formula	space group	case	theory	remark	result	experiment
rutile SnO2	P4_2/mnm	-	r2SCAN + Boltzmann transport (3- and 4-phonon and isotope scattering)	not checked against measurements	lattice thermal conductivity at 300 K (perpendicular to c) 40.7 W/(m K); lattice thermal conductivity at 300 K (along c) 60.0 W/(m K)	thermal conductivity = 51.4 W/(m K) (tetragonal, single crystal, along c, 298 K, laser flash)
gas-phase reaction Fe(PF3)3 → Fe(PF3)2 + PF3	-	-	PBE0-D3(BJ)	this method missed its lab check	bond dissociation enthalpy at 298 K 158.8 kJ/mol; reaction entropy at 298 K and 1 bar 184 J/(mol K)	-
non-crystalline Si3N4 with 4.3 surface NH2 and 4.3 surface NH per square nanometer	-	reaction N-H* + SiPh(OMe)3 → N-SiPh(OMe)2* + MeOH (SiPh(OMe)3 = trimethoxy(phenyl)silane), surface cell area 1.16 nm², p = 10 Pa	transition-state theory on ωB97M-V//r2SCAN+rVV10	r2SCAN+rVV10 missed its lab check on sticking probabilities; its edge-sharing tetrahedra may be unusually reactive; one patch of a glass that a learned potential made; the slab has a lower form	log10 of the reverse rate constant in s⁻¹ (250 °C) 2.1; log10 of the reaction probability per collision (250 °C) -11.0	-
Sn-alloyed polar Pca2₁ ZrO2 with Sn on 3.12% of cation sites	-	zero stress, one Zr31SnO64 SQS supercell, coherent switching, oxygen moving across the cation planes, Pbcm pathway	DFT (LDA)	the same calculation in r2SCAN+rVV10 missed its lab check; real films switch at far lower fields	intrinsic coercive field from the path's steepest slope (forward) 14.1 MV/cm; intrinsic coercive field from the path's steepest slope (backward) 14.1 MV/cm	-
clean (101) facet of anatase-phase TiO2	-	ordered monolayer of the carboxylic acid C13H10O2 (R-COOH → RCOO* + H*, R = biphenyl-4-yl, H* on a surface anion), molecular coverage 3.45 nm⁻², 2 per periodic cell	BEEF-vdW on rev-vdW-DF2 geometries	not checked against measurements; protons moved, so the layer isn't quite the equation's product	reaction energy per molecule (from the uncoated surface and the gas, negative if favourable) -1.46 eV	-
wz-AlN:Sr,Hf with 25% Sr and 25% Hf as percentages of all cation sites	-	single-domain, fully relaxed Al24Sr12Hf12N48 supercell, one special quasi-random structure	DFT (LDA)	the same calculation in r2SCAN+rVV10 missed its lab check	piezoelectric constant d33 30.3 pm/V; piezoelectric constant d31 -11.5 pm/V; piezoelectric constant d15 -5.7 pm/V; piezoelectric constant d33,f of a clamped film (along c) 12.82 pm/V	-
amorphous indium gallium zinc oxide with an atomic ratio of In:Ga:Zn = 1:3:2	-	O atom (bonded to 2 Ga and 2 Zn; 2.91 Å from the defect) at an O vacancy (charge 0; the missing O was bonded to 1 Ga and 3 Zn; nearest metals Zn at 1.4 Å, Ga at 1.6 Å, Zn at 2.0 Å, Zn at 2.0 Å and Ga at 3.1 Å)	LAK on r2SCAN geometries	such values missed their lab check; a learned potential made the glass; the sign means little, as η is near 1	quadrupole coupling C_Q of ¹⁷O 2.52 MHz	-
reaction AlCpI* → AlI* + (Cp)* on Al-terminated γ-TiAl(110)	-	-	r2SCAN+rVV10//rev-vdW-DF2	this method puts whole depositions too far uphill; the slab's lower magnetic state isn't used	reaction energy (each species adsorbed separately) 0.23 eV	-
Si solute at the (10-12)[1-210] symmetrical tilt grain boundary in hcp Ru	-	area per solute atom of 0.69 nm²	DFT-r2SCAN	not checked against measurements	free-surface segregation energy from a substitutional site in bulk Ru (negative if bound) (solute left where the cleavage finds it) -1.02 eV	-
Co at the Σ17 (410)[001] symmetric tilt grain boundary in fcc Cu	-	one solute atom per 0.79 nm²	DFT-r2SCAN	only its sign was checked against measurements	Rice-Wang change in the work of separation per solute atom (negative if embrittling) (solute at its most stable site on either fracture surface) 0.13 eV; change in the work of separation per area (solute at its most stable site on either fracture surface) 0.03 J/m²	-
non-crystalline InGaZnO4	-	O atom (bonded to 2 Ga and 1 Zn; 2.94 Å from the defect) at an O vacancy (charge 0; the missing O was bonded to 2 Ga and 1 Zn; nearest metals Ga at 1.6 Å, Zn at 1.6 Å, Ga at 1.7 Å, Zn at 3.1 Å and In at 3.3 Å)	DFT-r2SCAN	not checked against measurements; a learned potential made the glass; with the core hole its sign may differ	initial-state O 1s binding-energy shift (relative to its element's mean in the defect-free film) 0.02 eV; initial-state O 1s binding-energy shift (relative to the same atom without the defect) -0.11 eV	-
Mo/N-terminated β-Mo2N(001) with adsorbed Mo(CO)6	-	-	optB88-vdW//rev-vdW-DF2	the same calculation in rev-vdW-DF2 missed its lab check	adsorption energy (negative if bound) -3.45 eV; formation energy (against Mo(s), CH4(g), H2O(g) and H2(g)) 7.28 eV	-
NO adsorbed on the clean RuAl(110) surface	-	coverage 1.00 per nm², reacted: split into N (on Al and Ru) and O (on Al and Ru), 1 N-O bond opened	RPBE	the same calculation in r2SCAN+rVV10 missed its lab check; other products may be lower	reactive adsorption energy from the gas (negative if exothermic) -4.03 eV	-
gaseous TiCp(NMe2)	-	name: (cyclopentadienyl)(dimethylamido)titanium	ωB97X-D3(BJ)	-	Hirshfeld charge on the Ti atom 0.30 e; Hirshfeld charge on the cyclopentadienyl ligand -0.12 e; Hirshfeld charge on the dimethylamido ligand -0.18 e; Hirshfeld spin population on the Ti atom 1.77; Hirshfeld spin population on the cyclopentadienyl ligand 0.16; Hirshfeld spin population on the dimethylamido ligand 0.07	-
gaseous IrF3	-	10 Pa in N2 carrier gas at 100 Pa	unimolecular rate theory on PBE0-D3(BJ)	the same calculation in ωB97M-V missed its lab check on main-group rates	log10 of an upper bound on the total one-step unimolecular decomposition rate in s⁻¹ (100 °C) -28.7; log10 of an upper bound on the total one-step unimolecular decomposition rate in s⁻¹ (200 °C) -20.1; log10 of an upper bound on the total one-step unimolecular decomposition rate in s⁻¹ (300 °C) -14.6; log10 of an upper bound on the total one-step unimolecular decomposition rate in s⁻¹ (400 °C) -10.7	-
MoO2Br2 adsorbed on Mo(110) precovered with 5.3 H per nm²	-	1.12 nm² cell	RPBE//rev-vdW-DF2	the same calculation in rev-vdW-DF2 missed its lab check on clean surfaces; it may split as it lands	adsorption energy (negative if bound) -3.16 eV; change in adsorption energy from the clean surface (positive if weaker) 0.14 eV	-
Au2HfAl	Fm-3m	r2SCAN structure	LAK	the lattice has imaginary phonons at 295 K in one or more functionals	product ρλ of resistivity and mean free path (constant mean free path) 13.6 ×10⁻¹⁶ Ω m²	-
a free-standing (010) film of 8 cation layers cut from polar orthorhombic (Pca21) HfO2	-	polar axis c, with 2 × (O replaced by 2 F) on each face per 26 Å² cell	r2SCAN+rVV10	not checked against measurements	mean cation Bader charge in cation layer 1 (counted from the surface, mean of both faces) 2.75 e; mean cation Bader charge in cation layer 2 (counted from the surface, mean of both faces) 2.67 e; mean cation Bader charge in cation layer 3 (counted from the surface, mean of both faces) 2.66 e; mean cation Bader charge in cation layer 4 (counted from the surface, mean of both faces) 2.66 e	-
an O vacancy in amorphous Ga2O3	-	180-atom sample no. 6, Fermi level at the conduction band minimum, against ½O2	DFT-HSE06	a learned potential made the glass; not checked against measurements	formation energy at the most stable site (charge 0) 2.91 eV	-
a 2-atom Rh cluster on θ-TaN(0001), with a full layer of NH in the places of the next N	-	lowest form found, unreacted with the surface	DFT-PBEsol	the same calculation in r2SCAN+rVV10 missed its lab check; rests on an intact structure that is metastable against reacting with the surface; an idealized termination	binding energy per atom against isolated adatoms (positive if bound) 0.31 eV; energy to detach one atom as an isolated adatom 0.62 eV; energy per atom relative to the bulk metal 3.70 eV; binding energy per atom against free atoms (positive if bound) 2.98 eV	-
Si(111), with one CH3 on each top Si atom	-	recoil ejection of Si from the surface, kick along the outward normal to the Si atom, which has 4 Si-Si bonds to the surface and lies 3.09 Å below the highest atom, 1.15 nm² cell at 0 K, one trajectory after a recoil of 16.5 eV	r2SCAN molecular dynamics	-	magnetic moment within the Si's atomic spheres (at 49.76 fs) 0.38 μB; magnetic moment within the Si's atomic spheres (at 64.76 fs) 0.45 μB; magnetic moment within the Si's atomic spheres (at 87.26 fs) 0.47 μB; magnetic moment within the Si's atomic spheres (at 211.76 fs) 0.58 μB; magnetic moment within the Si's atomic spheres (at 247.76 fs) 0.57 μB	-
Si vacancy near the interface of SiO2 on Si(001) under 1.5% biaxial compression	-	site with 4 bonded Si neighbours, 7.7 Å into Si from interface 1	DFT-HSE06	one site in one model; one charge is only metastable; this method missed its lab check	transition level above valence band of Si (+2/+1) -0.31 eV; transition level below conduction band of Si (+2/+1) 1.25 eV; transition level above valence band of amorphous SiO2 (+2/+1) 3.22 eV; transition level below conduction band of amorphous SiO2 (+2/+1) 4.26 eV; transition level above valence band of Si (+1/0) -0.04 eV; transition level below conduction band of Si (+1/0) 0.98 eV	-
CoSi2	Fm-3m	freestanding 0.71-nm-thick (100)-oriented thin film, 5 atomic planes, Si termination on each side, ordered H adsorption on the top surface at 7.1 atoms nm⁻², [011] transport at 300 K, from projections onto atom-centered spheres	DFT-r2SCAN	-	share of the ballistic conductance (on the adsorbed H) 0.5 %; share of the ballistic conductance (layer 1 from the top, Si) 12.1 %; share of the ballistic conductance (layer 2 from the top, Co) 29.0 %; share of the ballistic conductance (layer 3 from the top, Si) 6.3 %; share of the ballistic conductance (layer 4 from the top, Co) 33.9 %; share of the ballistic conductance (layer 5 from the top, Si) 18.2 %	-
ethylenediamine-assisted hydrolysis of the Si–N bond in the silicon nitride cluster model Si(OH)3-NHSiH3 in aqueous solution	-	microsolvated by 3 extra waters, 1 mol/L etchant, associative route	ωB97M-V/C-PCM//B3LYP-D4	this method missed its lab check; ωB97M-V's Si-N barriers are far below those from measured etch rates	Gibbs energy barrier at 25 °C (largest rise from the reactants or any minimum reached first) 67.1 kJ/mol; log10 of the Eyring rate per bond in s⁻¹ (25 °C, 1 mol/L of etchant) 1.0	-